Si-terminated PtSi(011) bearing a PF3 adlayer (axes b < a < c) (1.58 nm² cell) was studied in rev-vdW-DF2 (remark: lies above a mixture of thinner and denser layers in rev-vdW-DF2), where its electron work function at a surface coverage of 1.3 nm⁻² equals 4.58 eV, its mean Bader charge per adsorbate at 1.3 per nm² equals -0.18 e, its electron work function at a surface coverage of 1.9 nm⁻² equals 4.41 eV, its mean Bader charge per adsorbate at 1.9 per nm² equals -0.20 e, its electron work function at a surface coverage of 2.5 nm⁻² equals 4.85 eV and its mean Bader charge per adsorbate at 2.5 per nm² equals -0.14 e.